compound & space group & case & functional & remark & CBM effective mass [m_e] & measured \\
\hline
In3AlGa2Se6 & - & sheet & GLLB-SC & - & 0.21 & - \\
GaOs$_2$P & P2$_1$ & - & GGA-PBE & doubtful: the gap is so narrow that the bands may be inverted & 1.48 & - \\
AlGa$_3$N$_4$ & R$\bar{3}$m & (0001)-plane biaxial strain: +0.75% & r²SCAN+D3(BJ) & - & 0.27 & - \\
SnPbCsCl$_5$ & Fmmm & - & GGA-PBE & doubtful & 0.60 & - \\
Ge$_4$S$_2$SeTe & Cm & +3% [001] uniaxial strain, lateral dimensions fixed & GGA-PBEsol & doubtful: the gap is so narrow that the bands may be inverted & 0.15 & - \\
AlInSb$_2$ & P3m1 & (0001)-plane biaxial strain: -1% & GGA-PBEsol & - & 0.04 & - \\
InSbSe3 & R3m & - & PBE+D3(BJ) & - & 0.20 & - \\
Hf$_3$PbBa$_2$O$_9$ & P4/mmm & (110)-plane biaxial strain: +0.75% & GGA-PBE & - & 0.90 & - \\
InAlO3 & C2/m & - & GGA-PBEsol & - & 0.25 & - \\
AlSb & F$\bar{4}$3m & (111)-plane biaxial strain: +1.2% & GGA-PBEsol & - & 0.16 & unstrained AlSb (zincblende, F-43m): electron mass 0.39 m_e \\
BiSbTe$_3$ & Cc & - & GGA-PBE & doubtful: the gap is so narrow that the bands may be inverted & 0.32 & - \\
AlGa$_5$N$_6$ & R3 & - & mBJ & - & 0.26 & - \\